DFT results

- Sr₂AlGe₃ in Pnma: DFT (r2SCAN) mean Bader charge on strontium atoms 1.38 e, mean Bader charge on aluminum atoms 1.46 e, mean Bader charge on germanium atoms -1.40 e
- Ac₃Ga₅SiO₁₄ in P3: DFT (r2SCAN) mean Bader charge on gallium atoms 1.95 e, mean Bader charge on actinium atoms 2.35 e, mean Bader charge on silicon atoms 3.30 e, mean Bader charge on oxygen atoms -1.44 e
- IrCu₅Ga₂ in Pbam: DFT (r2SCAN) mean Bader charge on iridium atoms -0.94 e, mean Bader charge on copper atoms 0.01 e, mean Bader charge on gallium atoms 0.44 e
- Pd₆CuAl₅ in Immm: DFT (r2SCAN) mean Bader charge on palladium atoms -1.56 e, mean Bader charge on copper atoms 0.15 e, mean Bader charge on aluminum atoms 1.84 e
- Ni₂FeSe₃ in P2₁/m: r2SCAN+rVV10 mean Bader charge on nickel atoms 0.25 e, mean Bader charge on iron atoms 0.87 e, mean Bader charge on selenium atoms -0.46 e
- Ba₃Al₂Si₂ in Immm: DFT (r2SCAN) mean Bader charge on barium atoms 1.16 e, mean Bader charge on aluminum atoms 0.44 e, mean Bader charge on silicon atoms -2.18 e
- K₂GeSi₆O₁₅ in Cc: DFT (r2SCAN) mean Bader charge on potassium atoms 0.90 e, mean Bader charge on germanium atoms 2.67 e, mean Bader charge on silicon atoms 3.34 e, mean Bader charge on oxygen atoms -1.63 e
- Pd5Sb2 in C2/m: DFT (r2SCAN) mean Bader charge on palladium atoms -0.23 e, mean Bader charge on antimony atoms 0.56 e
- MgCoSi₂ in Cmcm: DFT (r2SCAN) mean Bader charge on magnesium atoms 1.62 e, mean Bader charge on cobalt atoms -1.27 e, mean Bader charge on silicon atoms -0.18 e
- La₃BiMn₈O₂₀ in Pm: r2SCAN+U mean Bader charge on lanthanum atoms 2.21 e, mean Bader charge on bismuth atoms 2.04 e, mean Bader charge on manganese atoms 1.90 e, mean Bader charge on oxygen atoms -1.19 e
- La₆Cu₂C in P2₁/c: DFT (r2SCAN) mean Bader charge on lanthanum atoms 0.92 e, mean Bader charge on copper atoms -1.70 e, mean Bader charge on carbon atoms -1.96 e
- Gd6IrO12 in R-3: DFT (r2SCAN) mean Bader charge on gadolinium atoms 2.15 e, mean Bader charge on iridium atoms 2.29 e, mean Bader charge on oxygen atoms -1.27 e
- VRuRhPt in Pmmm: DFT (r2SCAN) mean Bader charge on vanadium atoms 1.31 e, mean Bader charge on ruthenium atoms -0.14 e, mean Bader charge on rhodium atoms -0.34 e, mean Bader charge on platinum atoms -0.84 e
- Na₆SrI₈ in Fm3̄m: r2SCAN+rVV10 mean Bader charge on sodium atoms 0.87 e, mean Bader charge on strontium atoms 1.53 e, mean Bader charge on iodine atoms -0.84 e
- Fe₅Ni in P4/mmm: DFT (r2SCAN) mean Bader charge on iron atoms 0.07 e, mean Bader charge on nickel atoms -0.33 e
- Yb₅Ni₄Sn₁₀ in P4/mbm: DFT (r2SCAN) mean Bader charge on ytterbium atoms 1.37 e, mean Bader charge on nickel atoms -0.63 e, mean Bader charge on tin atoms -0.43 e
- Cd₃Mn₅Cl₁₆ in Cm: r2SCAN+U mean Bader charge on cadmium atoms 1.23 e, mean Bader charge on manganese atoms 1.47 e, mean Bader charge on chlorine atoms -0.69 e
- NiIn3 in Cmcm: DFT (r2SCAN) mean Bader charge on nickel atoms -0.56 e, mean Bader charge on indium atoms 0.19 e
- Ti₆Zn₅Sn in Cmmm: DFT (r2SCAN) mean Bader charge on titanium atoms 0.99 e, mean Bader charge on zinc atoms -0.95 e, mean Bader charge on tin atoms -1.17 e
- Zr₂S₃ in P3̄1c: DFT (r2SCAN) mean Bader charge on zirconium atoms 1.91 e, mean Bader charge on sulfur atoms -1.27 e
- CaAg₂Al₂ in P4/nmm: DFT (r2SCAN) mean Bader charge on calcium atoms 1.41 e, mean Bader charge on silver atoms -1.69 e, mean Bader charge on aluminum atoms 0.98 e
- Ba₂Ag₃InSn₄ in P4̄m2: DFT (r2SCAN) mean Bader charge on barium atoms 1.28 e, mean Bader charge on silver atoms -0.49 e, mean Bader charge on indium atoms 0.05 e, mean Bader charge on tin atoms -0.28 e
- Y8CN3S4 in R-3m: DFT (r2SCAN) mean Bader charge on yttrium atoms 1.83 e, mean Bader charge on carbon atoms -2.36 e, mean Bader charge on nitrogen atoms -2.04 e, mean Bader charge on sulfur atoms -1.53 e
- Cs₂SrPaSe₄ in P2/m: r2SCAN+rVV10 mean Bader charge on cesium atoms 0.78 e, mean Bader charge on strontium atoms 1.50 e, mean Bader charge on protactinium atoms 2.13 e, mean Bader charge on selenium atoms -1.29 e
- C₁₂H₈FeN₁₀ in C2/m: r2SCAN+rVV10 mean Bader charge on iron atoms 1.42 e, mean Bader charge on carbon atoms 0.75 e, mean Bader charge on nitrogen atoms -1.13 e, mean Bader charge on hydrogen atoms 0.12 e
- Sc₄Hf₂Sn₃N₃ in C2/c: DFT (r2SCAN) mean Bader charge on scandium atoms 1.55 e, mean Bader charge on hafnium atoms 1.59 e, mean Bader charge on tin atoms -1.09 e, mean Bader charge on nitrogen atoms -2.03 e
- HfOsP in P-62m: DFT (r2SCAN) mean Bader charge on hafnium atoms 1.73 e, mean Bader charge on osmium atoms -0.69 e, mean Bader charge on phosphorus atoms -1.04 e
- Ti2Se3 in R-3: DFT (r2SCAN) mean Bader charge on titanium atoms 1.57 e, mean Bader charge on selenium atoms -1.05 e
- Ti₂MoSi₂ in P4/mbm: DFT (r2SCAN) mean Bader charge on titanium atoms 1.32 e, mean Bader charge on molybdenum atoms -0.21 e, mean Bader charge on silicon atoms -1.22 e
- LaRh₄Sn in F4̄3m: DFT (r2SCAN) mean Bader charge on lanthanum atoms 1.43 e, mean Bader charge on rhodium atoms -0.46 e, mean Bader charge on tin atoms 0.41 e
- HgSn₄Se₈ in R3̄m: r2SCAN+rVV10 mean Bader charge on mercury atoms 0.40 e, mean Bader charge on tin atoms 1.25 e, mean Bader charge on selenium atoms -0.68 e
- HfNi₃Ga₂ in P6₃/mmc: DFT (r2SCAN) mean Bader charge on hafnium atoms 1.73 e, mean Bader charge on nickel atoms -0.66 e, mean Bader charge on gallium atoms 0.12 e